{"formula": "In5Th3", "sg": "Cmcm", "xc": "r²SCAN", "remark": "metallic, and in good metals electrons carry most of the heat", "ratio of bulk modulus to shear modulus": 2.32, "longitudinal sound velocity [km/s]": 3.60, "transverse elastic wave velocity vt [km/s]": 1.88, "mean acoustic wave velocity [km/s]": 2.11, "Debye temp. [K]": 207, "κL,min [W/m·K]": 0.45}
{"formula": "SnNa8Si6O18", "sg": "R-3m", "xc": "r²SCAN", "ratio of bulk modulus to shear modulus": 1.95, "longitudinal sound velocity [km/s]": 7.77, "transverse elastic wave velocity vt [km/s]": 4.29, "mean acoustic wave velocity [km/s]": 4.78, "Debye temp. [K]": 621, "κL,min [W/m·K]": 1.7}
{"formula": "PdTbGe2", "sg": "Immm", "xc": "r²SCAN", "remark": "metallic, and in good metals electrons carry most of the heat", "ratio of bulk modulus to shear modulus": 2.19, "longitudinal sound velocity [km/s]": 4.49, "transverse elastic wave velocity vt [km/s]": 2.39, "mean acoustic wave velocity [km/s]": 2.67, "Debye temp. [K]": 296, "κL,min [W/m·K]": 0.72}
{"formula": "NiSeO3·2H2O", "sg": "P21/c", "xc": "r2SCAN+U", "ratio of bulk modulus to shear modulus": 2.01, "longitudinal sound velocity [km/s]": 5.10, "transverse elastic wave velocity vt [km/s]": 2.79, "mean acoustic wave velocity [km/s]": 3.11, "Debye temp. [K]": 437, "κL,min [W/m·K]": 1.3}
{"formula": "W6VTa", "sg": "Cmmm", "xc": "r²SCAN", "remark": "metallic, and in good metals electrons carry most of the heat", "ratio of bulk modulus to shear modulus": 2.25, "longitudinal sound velocity [km/s]": 5.13, "transverse elastic wave velocity vt [km/s]": 2.71, "mean acoustic wave velocity [km/s]": 3.03, "Debye temp. [K]": 359, "κL,min [W/m·K]": 0.93}
{"formula": "Ga3CuNd", "sg": "I4mm", "xc": "r²SCAN", "remark": "metallic, and in good metals electrons carry most of the heat", "ratio of bulk modulus to shear modulus": 1.84, "longitudinal sound velocity [km/s]": 4.57, "transverse elastic wave velocity vt [km/s]": 2.56, "mean acoustic wave velocity [km/s]": 2.85, "Debye temp. [K]": 322, "κL,min [W/m·K]": 0.78}
{"formula": "Sn3Pt2NiLa3", "sg": "P-62m", "xc": "r²SCAN", "remark": "metallic, and in good metals electrons carry most of the heat", "ratio of bulk modulus to shear modulus": 2.15, "longitudinal sound velocity [km/s]": 3.99, "transverse elastic wave velocity vt [km/s]": 2.14, "mean acoustic wave velocity [km/s]": 2.39, "Debye temp. [K]": 248, "κL,min [W/m·K]": 0.56}
{"formula": "IrCa4", "sg": "I41/amd", "xc": "r²SCAN", "remark": "metallic, and in good metals electrons carry most of the heat", "ratio of bulk modulus to shear modulus": 1.63, "longitudinal sound velocity [km/s]": 3.93, "transverse elastic wave velocity vt [km/s]": 2.28, "mean acoustic wave velocity [km/s]": 2.53, "Debye temp. [K]": 234, "κL,min [W/m·K]": 0.45}
{"formula": "Sr2GeO4", "sg": "Fddd", "xc": "r²SCAN", "ratio of bulk modulus to shear modulus": 2.78, "longitudinal sound velocity [km/s]": 5.27, "transverse elastic wave velocity vt [km/s]": 2.60, "mean acoustic wave velocity [km/s]": 2.92, "Debye temp. [K]": 344, "κL,min [W/m·K]": 0.92}
{"formula": "InZnSb2", "sg": "I-42d", "xc": "r2SCAN+rVV10", "remark": "metallic, and in good metals electrons carry most of the heat", "ratio of bulk modulus to shear modulus": 7.58, "longitudinal sound velocity [km/s]": 3.15, "transverse elastic wave velocity vt [km/s]": 1.06, "mean acoustic wave velocity [km/s]": 1.20, "Debye temp. [K]": 114, "κL,min [W/m·K]": 0.30}
{"formula": "WCa2O5", "sg": "C2", "xc": "r²SCAN", "ratio of bulk modulus to shear modulus": 2.72, "longitudinal sound velocity [km/s]": 5.17, "transverse elastic wave velocity vt [km/s]": 2.57, "mean acoustic wave velocity [km/s]": 2.88, "Debye temp. [K]": 348, "κL,min [W/m·K]": 0.94}
{"formula": "Sc3In2Te6", "sg": "C2/m", "xc": "r2SCAN+rVV10", "remark": "metallic, and in good metals electrons carry most of the heat", "ratio of bulk modulus to shear modulus": 1.54, "longitudinal sound velocity [km/s]": 3.49, "transverse elastic wave velocity vt [km/s]": 2.06, "mean acoustic wave velocity [km/s]": 2.28, "Debye temp. [K]": 217, "κL,min [W/m·K]": 0.43}
{"formula": "AuRhHf2", "sg": "C2/m", "xc": "r²SCAN", "remark": "metallic, and in good metals electrons carry most of the heat", "ratio of bulk modulus to shear modulus": 3.18, "longitudinal sound velocity [km/s]": 3.99, "transverse elastic wave velocity vt [km/s]": 1.88, "mean acoustic wave velocity [km/s]": 2.11, "Debye temp. [K]": 237, "κL,min [W/m·K]": 0.61}
{"formula": "GaRuSc2C", "sg": "P4/mmm", "xc": "r²SCAN", "remark": "metallic, and in good metals electrons carry most of the heat", "ratio of bulk modulus to shear modulus": 1.83, "longitudinal sound velocity [km/s]": 6.50, "transverse elastic wave velocity vt [km/s]": 3.65, "mean acoustic wave velocity [km/s]": 4.07, "Debye temp. [K]": 482, "κL,min [W/m·K]": 1.2}
{"formula": "C14H14S2", "sg": "P21", "xc": "r2SCAN+rVV10", "ratio of bulk modulus to shear modulus": 2.77, "longitudinal sound velocity [km/s]": 3.34, "transverse elastic wave velocity vt [km/s]": 1.65, "mean acoustic wave velocity [km/s]": 1.85, "Debye temp. [K]": 255, "κL,min [W/m·K]": 0.79}
{"formula": "Nb2OF8", "sg": "P2/c", "xc": "r2SCAN+rVV10", "ratio of bulk modulus to shear modulus": 2.18, "longitudinal sound velocity [km/s]": 2.58, "transverse elastic wave velocity vt [km/s]": 1.38, "mean acoustic wave velocity [km/s]": 1.54, "Debye temp. [K]": 189, "κL,min [W/m·K]": 0.51}